Simulation summary

[r2SCAN on HSE06 geometries] β-SiC, Be_Si defect, 3C polytype, charge 0, spin 1, about C2v symmetry, nucleus: C with 1 Be at 1.79 Å and 3 Si at 1.86 to 1.87 Å, 3.16 Å from the atom with the most spin, mean of 2 alike (remark: in a test radical the isotropic part was over 25% off the all-electron value): A_iso(¹³C) = 14.1 MHz, ¹³C anisotropic hyperfine parameter b (A∥ = a + 2b) = 4.92 MHz
[HSE06] diamond (C), Mo_C defect, charge 0, spin 1, about Td symmetry, nucleus: C with 4 C at 1.52 to 1.54 Å, 5.07 Å from the atom with the most spin, mean of 12 alike: A_iso(¹³C) = 0.81 MHz, ¹³C anisotropic hyperfine parameter b (A∥ = a + 2b) = 0.14 MHz, spin density integrated over the atom's Voronoi cell = 0.001 electrons